Computed values

compound	symmetry	functional	remark	formation energy [eV per atom]	observed
AlAsGaIn₂P₃	Cm	PET-OMat-S (machine-learned potential)	-	-0.3	-
TiWCu2	P4mm	SevenNet-0 (machine-learned potential)	doubtful: it relaxed to a cell whose proportions differ from the given one's by over 8%	-0.1	-
In4As3Sb	Amm2	DFT (PBEsol)	doubtful: it includes the strain energy of another functional's geometry	-0.1	-
FeGa	Pm-3m	DFT-LDA	-	-0.2	-
Cs2AuCuO2	C2/m	r2SCAN meta-GGA	-	-1.0	-
AlH₃S₃	P2₁2₁2₁	PBE+D3(BJ)	-	-0.5	-
CsCl-type RuSi	Pm-3m	PET-OMat-S (machine-learned potential)	-	-0.6	RuSi (phase not stated): formation enthalpy = -84.098 kJ/mol
ReS₄W	P2₁/m	DFT-LDA	-	-0.9	-
Ta2SeS	P-6m2	PBEsol+SOC	doubtful: it includes the strain energy of another functional's geometry	-0.6	-
Hf₂Li₆O₇	C2/c	SevenNet-0 (machine-learned potential)	-	-2.7	-
Cr₂N₅Ti₂Zr	R3m	r2SCAN meta-GGA	doubtful: it includes the strain energy of another functional's geometry	-1.5	-
HfMoN₅Nb₂Zr	Imm2	DFT (PBE)	-	-1.1	-
In2GaSbAs2	Imm2	DFT (PBEsol)	-	-0.2	-
AgCuLa₂Sb₄	P-4m2	DFT (PBE)	-	-0.7	-
InN₂Y	P3m1	DFT (PBEsol)	-	-0.8	-
Y2InSn5	I4/mmm	MACE-MPA-0 (machine-learned potential)	-	-0.4	-
ZrO2	Pca21	r2SCAN meta-GGA	-	-3.7	ZrO2 (baddeleyite, P21/c): formation enthalpy = -1100.6 kJ/mol
Ru4Ge3Pb	R3	PBE+rVV10L	doubtful: it includes the strain energy of another functional's geometry	0.0	-
InGaAl2O6	R3	SevenNet-0 (machine-learned potential)	-	-2.3	-
Fe₃Mn₃Pd	R3	PET-OMat-S (machine-learned potential)	-	0.1	-
AuIn₃Ni₂	Cmmm	DFT (PBE)	-	-0.2	-
B6P5As	Cm	r2SCAN meta-GGA	-	-0.4	-
CTa	F-43m	DFT (PBEsol)	-	-0.1	CTa (NaCl type, Fm-3m): formation enthalpy = -34.2 kcal/mol (298 K)
MoWS2Se2	P-6m2	PBE+D3(BJ)	-	-0.8	-